With PBE, we obtain for Ti2CS (P63/mmc) (remark: doubtful: it includes the strain energy of another functional's geometry) a formation enthalpy of -1.29 eV per atom.